HfO2 (P42/nmc) by GGA-PBE => total energy with respect to the P21/c structure 56.18 meV per atom